r²SCAN+rVV10 gives the A15 Ta$_3$Sb (310) surface an E$_{surf}$ of 2.53 J/m2.
DFT-r2SCAN predicts that Ca$_{12}$IrV$_7$O$_{32}$ [P1, #1] has a bulk modulus B$_0$ of 83 GPa.
DFT-r2SCAN gives the TiTa$_4$S$_{10}$ (001) surface [C2/m, #12] (remark: on (001), O next to Ta, H to S) a r2SCAN H$_2$O(g) dissociative chemisorption barrier of 2.24 eV, a r2SCAN H$_2$O* dissociation barrier of 2.33 eV, a r2SCAN transition-state energy for H$_2$O dissociation of 2.235 eV and a r2SCAN final-state (FS) energy of H$_2$O split into neighbouring adsorbates of 2.17 eV.
DFT-r2SCAN predicts that a neutral vacancy on the oxygen sublattice (VO) in ordered Hf$_{0.5}$Zr$_{0.5}$O$_2$ [P2$_1$/c, #14] (O-rich) has an E$_f$ of 6.49 eV.
DFT-r2SCAN predicts that the LaSb$_3$Se$_6$ (001) surface [P2$_1$/m, #11] has an E$_{surf}$ of 0.12 J/m2.
optB86b-vdW gives Li$_2$PbGeS$_4$ [I$\bar{4}$2m, #121] a ΔE$_f$ of -0.88 eV atom⁻¹.
DFT-r2SCAN predicts that Dy$_3$Sc$_2$S$_7$ [C2/m, #12] has a cell volume per atom of 21.2 Å3/atom.
r²SCAN+rVV10 gives SiTe [P$\bar{3}$m1, #164] a modulus of rigidity (G) of 24 GPa and a Young's modulus of 59 GPa.
DFT-r2SCAN predicts that the (0001) surface of Ir2Ge3 [P63/mmc] has an E$_{surf}$ of 0.92 J/m2.
DFT-r2SCAN gives the Zr$_2$IrAl$_3$ (12$\bar{3}$2) surface [R$\bar{3}$m, #166] a work function Φ of 3.88 eV.
r²SCAN+U predicts that Fe$_{10}$O$_{11}$ [P$\bar{1}$, #2] has a cell volume per atom of 10.4 Å3/atom.
DFT-r2SCAN gives the (011) surface of NiPdSi2 [P21/m] (no spin) a work function Φ of 4.76 eV.
DFT-r2SCAN gives Sc$_8$OsPt$_2$ [C2/m, #12] a minimum anti-site pair energy of 0.39 eV.
DFT-r2SCAN gives the (10-11) surface of Mn3Al10 [P63/mmc] an E$_{surf}$ of 1.47 J/m2.
DFT-r2SCAN predicts that CrTiSe$_4$ [P2/m, #10] has a ΔE$_f$ of -0.97 eV atom⁻¹.
DFT-r2SCAN predicts that the Zr$_2$TcCo (111) surface [Fm$\bar{3}$m, #225] has a work function Φ of 3.45 eV.